Mg3HgBe4Te8 (space group P-4) by r2SCAN => electronic dielectric permittivity εel (r2SCAN meta-GGA) 6.80
SrLuMgGa2Se6F (space group P312) by r2SCAN => electronic dielectric permittivity εel (r2SCAN meta-GGA) 5.27
Ga3F8 (space group I4/mmm) by r2SCAN => electronic dielectric permittivity εel (r2SCAN meta-GGA) 1.94
CaSi2B2O8 (space group P-1) by r2SCAN => electronic dielectric permittivity εel (r2SCAN meta-GGA) 3.19
Cs2NaAcH6 (space group Fm-3m) by r2SCAN => electronic dielectric permittivity εel (r2SCAN meta-GGA) 3.22
ZnP6ON10 (space group C2/m) by r2SCAN => electronic dielectric permittivity εel (r2SCAN meta-GGA) 4.29
BiBO3 (space group P21/c) by r2SCAN => electronic dielectric permittivity εel (r2SCAN meta-GGA) 4.28
Al4SiC4 (space group P63mc) by r2SCAN => electronic dielectric permittivity εel (r2SCAN meta-GGA) 7.12